{"compound": "4H-SiC", "system": "F in an interstitial position paired with a Si vacancy, 4H polytype, charge -1, spin 1, on the hexagonal site of Si, about Cs symmetry, nucleus: C with 4 Si at 1.87 to 1.90 Å, 2.93 Å from the atom with the most spin", "method": "r2SCAN on HSE06 geometries", "net spin on the atom (in its Voronoi cell) [electrons]": 0.023}
{"compound": "gas-phase reaction RuF5 + SiH4 → RuHF4 + SiH3F", "method": "r2SCAN-D4//PBE0-D3(BJ)", "remark": "not checked against measurements", "reaction enthalpy at 298 K [kJ/mol]": -172.3}
{"compound": "S-substituted amorphous HfO2 (5.0 O/nm² replaced, initially bare surface)", "system": "reaction O(surface) + H2S(g) → S(surface) + H2O(g), 1.20 nm² cell", "method": "rev-vdW-DF2//r2SCAN+rVV10", "remark": "not checked against measurements; a rebuilt layer, which a real surface needn't reach; one patch of a glass that a learned potential made", "mean reaction energy (from zero up to this coverage) [eV]": 0.19, "mean reaction energy (from 2.5 per nm² up to this coverage) [eV]": 0.46}
{"compound": "gas-phase dissociative electron attachment e⁻ + n-C3F7 → CF3CF2CF + F⁻", "system": "parent molecule: heptafluoropropyl radical", "method": "B2GP-PLYP-D3(BJ)//ωB97X-D3(BJ)", "remark": "not checked against measurements", "thermochemical threshold energy at 0 K [eV]": 1.47}
{"compound": "Nb4N5 (niobium nitride)", "space_group": "I4/m", "method": "optB88-vdW//rev-vdW-DF2", "remark": "not checked against measurements", "harmonic free energy of formation at 200 °C (from solid Nb and N2 gas at 1 bar) [eV/atom]": -0.983, "harmonic free energy of formation at 300 °C (from solid Nb and N2 gas at 1 bar) [eV/atom]": -0.931, "harmonic free energy of formation at 400 °C (from solid Nb and N2 gas at 1 bar) [eV/atom]": -0.880}
{"compound": "GeCl2 + SiH3 → GeCl + SiH3Cl (abstraction, gas phase)", "method": "transition-state theory with Eckart tunneling on ωB97M-V//ωB97X-D3(BJ)", "remark": "overstated, as the saddle lies below the reactants", "log10 of the reaction probability per collision (100 °C, high-pressure limit)": -0.1, "log10 of the reaction probability per collision (200 °C, high-pressure limit)": -0.5, "log10 of the reaction probability per collision (300 °C, high-pressure limit)": -1.1, "log10 of the reaction probability per collision (400 °C, high-pressure limit)": -1.5}
{"compound": "the reaction CH3C(CH2)CH3* → CH3C(CH2)CH2* + H* on N-terminated ε-TaN(10-11)", "method": "r2SCAN+rVV10//rev-vdW-DF2", "remark": "the same calculation in rev-vdW-DF2 missed its lab check", "activation barrier from the adsorbed reactant [eV]": 0.68, "energy of the transition state relative to the gas-phase reactant [eV]": -1.54}
{"compound": "dissociative attachment process e + SiF2ClBr → Cl⁻ + SiF2Br in the gas phase", "method": "PBE0-D3(BJ)//ωB97X-D3(BJ)", "remark": "not checked against measurements", "thermochemical threshold energy at 0 K [eV]": 1.22}
{"compound": "the gas-phase reaction Ir(CO)4 → Ir(CO)3 + CO", "method": "PBE0-D3(BJ)", "remark": "not checked against measurements", "bond dissociation enthalpy at 298 K [kJ/mol]": 147.0, "reaction entropy at 298 K and 1 bar [J/(mol K)]": 163}
{"compound": "the reaction Si2H6* + Cl* → SiH3SiH2* + HCl* on Ni-terminated δ-Ni2Si(100) (axes b < a < c)", "method": "r2SCAN+rVV10//rev-vdW-DF2", "remark": "not checked against measurements; a bond is so stretched that an adsorbate may be little more than its pieces", "reaction energy (each species adsorbed separately) [eV]": 1.02}
{"compound": "interstitial H near the interfaces of the Hf0.5Zr0.5O2/SiO2 stack on Si(001)", "system": "1.6 Å into the amorphous SiO2 from interface 1, the upper (001) face of Si against SiO2, bonded to 1 Si at charge +1, bonded to 1 Si at charge -1", "method": "TASK", "remark": "one site in one model; shallow levels aren't counted; probably a metastable form; its depth differs with its charge", "stable charge with the Fermi level at the VBM of Si [e]": 1, "stable charge with the Fermi level at the CBM of Si [e]": -1}
{"compound": "the gas-phase dissociation B(NH2)3 → B(NH2)2 + NH2", "method": "r2SCAN-D4//ωB97X-D3(BJ)", "remark": "not checked against measurements", "bond dissociation energy at 0 K [eV]": 5.01}
{"compound": "Si0.5Ge0.5(100)-(2×1), one H per dimer atom, with 2.4 HCl nm⁻² adsorbed", "system": "1.23 nm² cell", "method": "r2SCAN+rVV10", "remark": "a rebuilt layer, which a real surface needn't reach; from a provisional projection; one random arrangement of the alloy", "mean H-Ge ICOHP (added H bonded to 1 Ge) [eV]": -5.97, "mean H-Ge bond order ICOBI (added H bonded to 1 Ge)": 0.94}
{"compound": "ZnO (zinc oxide)", "system": "Zn vacancy paired with substitutional In on the Zn site, charge 0, spin 1/2, about C1 symmetry, nucleus: In with 4 O at 1.98 to 2.16 Å, part of the defect, 4.56 Å from the atom with the most spin", "method": "DD-PBE0 on HSE06 geometries", "quadrupole coupling eQVzz/h of ¹¹⁵In [MHz]": 262, "net spin on the atom (in its Voronoi cell) [electrons]": 0.000}
{"compound": "HOBr⁺ → H⁺ + BrO in the gas phase", "method": "ωB97M-V//ωB97X-D3(BJ)", "remark": "not checked against measurements", "dissociation energy at 0 K [eV]": 7.09}
{"compound": "AlAs (aluminum arsenide)", "space_group": "F-43m", "system": "pure-edge Lomer dislocation with b = a/2⟨110⟩, Burgers vector 1/2⟨110⟩, line along ⟨110⟩, glide plane (001), core structure: 5/7 ring, dipole array with cores 20 Å apart", "method": "DFT-r2SCAN", "remark": "not checked against measurements; the crystal between the cell's cores is strongly sheared", "shortest Al-As bond (at the Al core) [Å]": 2.36, "longest Al-As bond (at the Al core) [Å]": 2.71, "Al-Al bond length (at the Al core) [Å]": 2.55}